Q: What does r²SCAN+rVV10 give for a free-standing (001) film of 6 cation layers cut from tetragonal (P42/nmc) Hf0.5Zr0.5O2 (indexed on a 3.6 × 3.6 × 5.2 Å cell, Hf and Zr in alternate planes, at -1.5% biaxial strain, bare) (remark: not checked against measurements)?
A: The surface energy γ (mean of both faces, relative to the equally strained crystal) is 1.68 J m-2, the excess energy over the strain-free bulk monoclinic polymorph (P21/c) is 557.5 meV per cation, the energy of the equally strained parent crystal relative to the unstrained bulk monoclinic (P21/c) phase is 123.8 meV per cation and the unsigned vacuum potential jump ΔV_vac between opposite faces is 0.00 eV.

Q: What does PBEsol on r²SCAN+rVV10 geometries give for a substrate-free HfO2 film with a thickness of 8 cation layers, cut parallel to the (101) plane of the polar Pca21 crystal (biaxially strained by -3%, positive and negative faces capped with OH⁻ and H⁺ respectively, 1 of each per 34 Å² cell, polar axis [001]) (remark: not checked against measurements)?
A: The surface energy γ (mean of both faces, relative to the equally strained crystal and free H2O at 0 K) is 1.12 J m-2, the energy relative to the bulk monoclinic (P21/c) phase without strain and free H2O at 0 K is 440.6 meV per cation and the energy of the equally strained parent crystal relative to the unstrained bulk monoclinic (P21/c) phase is 140.3 meV per cation.

Task: estimate the one-shot HSE06 on r²SCAN+rVV10 orbitals and geometries result for a substrate-free ZrO2 film 5 cation layers thick, cut parallel to the (111) plane of the monoclinic P21/c crystal (HF uptake: 1 per 49 Å² per face) (remark: not checked against measurements).
Answer: surface energy γ (mean of both faces, relative to the crystal and free HF at 0 K) 0.59 J m-2, excess energy over the bulk monoclinic (P21/c) polymorph and free HF molecules at 0 K 181.3 meV per cation and ΔE per adsorbed HF with respect to the clean film (negative when adsorption is favored) -2.019 eV